DFT results

- NaAg3Cl2I2 (C2): PBEsol ⟨d⟩ from the Ag site to its 2 NNs 2.582 Å